Compound, Space group, System, Method, Remark, Result
fluorine substituting for oxygen in amorphous InGaZnO4 generated with a cooling rate of 3 K/ps, -, "on a threefold-coordinated O site with Ga neighbors at 1.89, 1.89 and 1.92 Å in the pristine host", HSE06 (relaxed in HSE06), a learned potential made the glass; not checked against measurements; one site in one model; one of its charges may have a lower form; includes a lasting rearrangement of the glass, (+1/-1) CTL below the CBM -0.76 eV
H interstitial in amorphous Sn-Zn-O (Sn:Zn = 1:1), -, 155-atom model no. 5, HSE06, a learned potential made the glass; not checked against measurements; the RPA puts such levels lower in energy, "+1/-1 charge-state transition level measured downward from the CBM (each charge at its preferred site, non-hydride configurations excluded at -1) -0.96 eV; defect level +1/-1 below E_C (positive = below the CBM), with each charge state at its minimum-energy site -0.67 eV"
nitrogen incorporated in place of oxygen in an amorphous Ga-Zn-O network (Ga-to-Zn ratio of 1 to 1), -, "site-averaged (n = 7), host O bonded to 2 Ga and 1 Zn before substitution", HSE06, "a learned potential made the glass; not checked against measurements, and a related check on crystals missed; a single hole may be bound too weakly", (+1/0) CTL below the CBM 1.73 eV; (0/-1) CTL below the CBM 1.17 eV; (+1/0) CTL above the VBM 1.23 eV; (0/-1) CTL above the VBM 1.79 eV
CdI2-type HfS2, -, Sn incorporated on the S sublattice, DD-RSH-CAM, a charge may not be stable, (0/-1) CTL below the CBM 0.19 eV
O interstitial in amorphous In-Zn-O (In:Zn = 5:1), -, "site where the 0 charge state forms a peroxide anion, one O coordinated to three In at 2.19, 2.20 and 2.64 Å, the other to two In at 2.13 and 2.29 Å", DD-PBE0, "a learned potential made the glass; not checked against measurements, and a related check on crystals missed; a single hole may be bound too weakly; one site in one model; a lower form of another sort isn't counted", (-1/-2) CTL below the CBM 1.23 eV; (-1/-2) CTL above the VBM 1.30 eV
nitrogen incorporated in place of oxygen in an amorphous In-Ga-O network (In-to-Ga ratio of 1 to 5), -, mean value over the sites, HSE06, "a learned potential made the glass; not checked against measurements, and a related check on crystals missed; the RPA puts such levels lower in energy", (+1/-1) CTL below the CBM 1.21 eV
H interstitial in amorphous In-Si-O (In:Si = 5:1), -, 155-atom model no. 4, r²SCAN, a learned potential made the glass; not checked against measurements; the RPA puts such levels lower in energy; the trap may ionise in a larger cell, "defect level +1/-1 below E_C (positive = below the CBM), with each charge state at its minimum-energy site -0.81 eV"
interstitial H in amorphous In2O3 (in cells of 150 atoms), -, mean value over the sites, HSE06 (relaxed in HSE06), a learned potential made the glass; not checked against measurements; the RPA puts such levels lower in energy, position of the (+1/-1) defect level below the bottom of the conduction band (hydride centres only in the -1 state) -1.52 eV
antimonselite (Sb2Se3), -, "Ga incorporated on the Sb sublattice, Wyckoff position 4c, coordinated by 5 Se at an average distance of 2.84 Å", HSE06, a charge may not be stable; a lower state may be missing, (0/-2) CTL below the CBM 0.17 eV
rhombohedral AlF3, -, Ru at an interstitial site, HSE06, a lower state may be missing; less sure for a partly filled d or f shell; the host's gap may be too narrow; this method missed its lab check, (-1/-2) CTL below the CBM 0.94 eV
H interstitial in amorphous In-Ga-Sn-O (In:Ga:Sn = 1:1:1), -, mean value over the sites, HISS, "a learned potential made the glass; not checked against measurements; some of its traps are shallow in r2SCAN, and may ionise in a larger cell", "(+1/-1) CTL below the CBM -0.36 eV; (+1/-1) charge transition level below the conduction band minimum, after any downhill hop in each charge state -0.37 eV"
H interstitial in amorphous In-W-Zn-O (In:W:Zn = 3:1:2), -, 155-atom model no. 5, HISS, a learned potential made the glass; not checked against measurements, "+1/-1 charge-state transition level measured downward from the CBM (each charge at its preferred site, non-hydride configurations excluded at -1) 0.09 eV; defect level +1/-1 below E_C (positive = below the CBM), with each charge state at its minimum-energy site 0.89 eV"
tetragonal PbTiO3, -, Ni incorporated on the Pb sublattice, HSE06, less sure for a partly filled d or f shell; a charge may not be stable; the host's gap is unsure; this method missed its lab check, (-1/-2) CTL below the CBM 0.07 eV
HfZrO4, Cmmm, B at an interstitial site, DD-RSH-CAM, a lower state may be missing; an unsure finite-size correction; a charge may not be stable; the carriers may be the host's own; this method missed its lab check, (-4/-5) CTL below the CBM 0.60 eV
H interstitial in amorphous In-W-O (In:W = 5:1), -, 165-atom model no. 2, HSE06, a learned potential made the glass; not checked against measurements; the RPA puts such levels lower in energy, "+1/-1 charge-state transition level measured downward from the CBM (each charge at its preferred site, non-hydride configurations excluded at -1) -0.73 eV; defect level +1/-1 below E_C (positive = below the CBM), with each charge state at its minimum-energy site -0.36 eV"
interstitial H in amorphous In-Hf oxide (In:Hf = 5:1), -, 155-atom sample no. 2, HSE06 (relaxed in HSE06), a learned potential made the glass; not checked against measurements; the RPA puts such levels lower in energy, "+1/-1 charge-state transition level measured downward from the CBM (each charge at its preferred site, non-hydride configurations excluded at -1) -0.91 eV; defect level +1/-1 below E_C (positive = below the CBM), with each charge state at its minimum-energy site -0.72 eV"